polar orthorhombic (Pca21) ZrO2 with Ce on 12.5% of the cation sites (stress-free, one quasi-random Zr28Ce4O64 cell, uniform polarization reversal through the tetragonal structure) was studied in DFT-r2SCAN (remark: not checked against measurements), where its energy barrier to polarisation reversal, ΔEb equals 24.5 meV per formula unit, its energy of the switched state relative to the initial state, with the dopant sites unchanged equals 2.9 meV per formula unit and its Psp (half the switching charge along c) equals 45.7 μC/cm².

Within HSE06 on r2SCAN geometries, an In atom (neighbours O at 2.03, 2.12, 2.19 and 2.20 Å; nearest metal Ga at 3.16 Å; 3.3 Å from the defect) with the most spin in its sphere at an O vacancy holding one H (charge 0; as H on metal; the missing O was bonded to 1 In and 2 Ga; nearest metals Ga at 1.9 Å, In at 2.1 Å, Ga at 2.6 Å, Zn at 2.7 Å and In at 3.3 Å) in amorphous mixed oxide of indium, gallium and zinc in the atomic proportions 1:2:1 (remark: a learned potential made the glass; this form is never the stable one in HSE06) is found to have a s-projected atomic spin population (PAW sphere) of 0.084 electrons, a p-projected spin density integrated over the atomic PAW sphere of 0.083 electrons and a local d spin magnetization in the PAW sphere of 0.010 electrons.

Within transition-state theory on HSE06-D3(BJ)//r2SCAN+rVV10, the reaction BCl3 → BCl2* + Cl* on clean Si(100)-p(2×2) with buckled dimers (1.18 nm² cell, gas at 10 Pa) (remark: r2SCAN+rVV10 missed its lab check on sticking probabilities; no saddle was found; the product can fall back, so it assumes a further step that takes 1 s) is found to have a log10 of the site-normalised net rate (s⁻¹) at 150 °C, parallel reactions not considered of 4.4, a log10 of the site-normalised net rate (s⁻¹) at 250 °C, parallel reactions not considered of 4.3, a log10 of the site-normalised net rate (s⁻¹) at 350 °C, parallel reactions not considered of 4.3 and a log10 of the site-normalised net rate (s⁻¹) at 450 °C, parallel reactions not considered of 4.0.

Within CCSD(T)//ωB97X-D3(BJ), the gas-phase EI fragmentation CoO(OH)2 + e⁻ → [Co(OH)2]⁺ + O + 2e⁻ (remark: not checked against measurements; some of this molecule's thresholds have a large triples correction) is found to have an Eth (thermochemical, 0 K) of 12.00 eV.

Within ωB97M-V//ωB97X-D3(BJ), the gas-phase dissociation Ni(dmamp)⁺ → Ni⁺ + dmamp (dmamp: 1-dimethylamino-2-methyl-2-propoxo) (remark: not checked against measurements; the double hybrid and the other functionals disagree) is found to have an energy of dissociation at 0 K of 4.88 eV.

Within transition-state theory on HSE06-D3(BJ)//r2SCAN+rVV10, the reaction N-H* + Hf(NEtMe)4 → N-Hf(NEtMe)3* + HNEtMe (Hf(NEtMe)4 = tetrakis(ethylmethylamido)hafnium) at a full inhibitor layer of acetylacetone (enol) (bound by Hacac + NH2* → C5H7O2* + NH3; 3.4 per nm²) on non-crystalline Si3N4 with 4.3 surface NH2 and 4.3 surface NH per square nanometer (1.16 nm² cell, gas at 10 Pa) (remark: not checked against measurements; from a constrained structure, not a true saddle; its edge-sharing tetrahedra may be unusually reactive; one patch of a glass that a learned potential made; the slab has a lower form; with estimated vibrations) is found to have a lg(k/s⁻¹) for the reaction starting from the adsorbed state, 250 °C of -63.5.

Tetrakis(dimethylamido)hafnium adsorbed on clean Pt(111) surface (1.07 nm² cell) was studied in RPBE//r2SCAN+rVV10 (remark: not checked against measurements; its electronic state is in doubt), where its ΔE_ads for the molecularly adsorbed state (negative = stable) equals -0.19 eV.

Within r2SCAN ΔSCF on r2SCAN+rVV10 geometries, an O atom (bonded to C, and to Hf of the surface) of intact adsorbed HCOOH on bare (-111) surface of monoclinic HfO2 (coverage 0.76 per nm²) (remark: its lab check passed, but had no case like this; at best metastable, as a reacted form is lower) is found to have an O 1s BE (vs. E_vac of the adsorbate-free surface, one-point calibration to experiment) of 536.36 eV, an O 1s core-level shift with respect to the substrate line of 0.88 eV, an initial-state contribution to the O 1s core-level shift relative to the substrate peak of -0.18 eV and an O 1s XPS shift due to final-state effects, measured from the substrate's own peak of 1.06 eV.